When L12 LaPb$_{3}$ (-2% isotropic strain within the (001) plane) is calculated with r2SCAN+SOC, the DOS near E$_{F}$ (about ±0.2 eV) is 0.665 states/eV per atom and the average in-plane stress (tensile positive) is -1.293 GPa.
When CdSr$_{3}$F$_{8}$ (space group C2/m) is calculated with PW91 (remark: doubtful: it includes the strain energy of another functional's geometry), the formation energy per atom is -3.50 eV per atom.
When La$_{2}$YScO$_{6}$ (space group Pm) is calculated with SevenNet-l3i5 (machine-learned potential), the volume per atom is 17.0 Å³/atom.
We ran r2SCAN on InPS4 (space group I-4) (-1.5% biaxial strain in the (100) plane) (remark: without LO-TO splitting) and found that its highest optical phonon frequency at Γ is 553 cm^-1.
We ran WC on zinc-blende gallium(III) phosphide and found that its harmonic mean of the directional hole effective masses is 0.188 m₀. Measurements on it find a hole mass of 0.5 m_e (zincblende, 300 K).
We ran B3LYP on hexagonal perovskite rubidium nickel chloride (-2.25% isotropic strain within the (0001) plane) and found that its maximum spin magnetic moment on a single atom is 1.632 Bohr magnetons. When unstrained RbNiCl3 (P63/mmc) is measured, the ordered moment is 1.3 μB (for Ni, extrapolated to 0 K, neutron diffraction).
When SnSiO$_{4}$ (space group P2) (ε = -4.5% along [010], all other strain components zero) is calculated with PBEsol, the m$_{e}$* is 0.44 m₀.
We ran PBE on a sheet of calcium thioaluminate and found that its calculated band-gap energy is 1.77 eV.
When cubic aluminium phosphide (ε = +3% along [001], all other strain components zero) is calculated with LAK, the ΔE vs. the undeformed cell is 8.168 meV atom⁻¹ and the longitudinal stress in uniaxial tension (+) or compression (−) is 4.182 GPa.
We ran PBEsol on a sheet of SnGeSe$_{4}$ (strained -1.2% along both in-plane axes) and found that its ΔE vs. the undeformed cell is 3.560 meV atom⁻¹ and its average in-plane stress (tensile positive) is -1.168 N/m.
We ran PBE on AgAl (space group P-6m2) (+2.4% uniaxial strain along [0001]) and found that its mean lateral strain ε$_{lat}$ is -0.679 %.
We ran PBE on HfCrN$_{2}$ (space group P$\bar{6}$m2) and found that its volume per atom is 10.1 Å³/atom.
When TiSiC2 (space group P3m1) is calculated with SCAN, the harmonic mean of the directional hole effective masses is 0.664 m₀.
When TaZr$_{2}$MoB$_{8}$ (space group Pmmm) is calculated with PET-OMat-S (machine-learned potential), the volume per atom is 9.6 Å³/atom.
We ran PBE+U on GdMn3Pb2 (space group P6/mmm) and found that its volume per atom is 21.6 Å³/atom.
When AuIn$_{4}$ (space group C2/m) (under uniaxial strain of +1.6% in the [010] direction) is calculated with PBEsol, the longest Au bond length in the first coordination shell is 2.804 Å and the mean lateral strain ε$_{lat}$ is -0.601 %.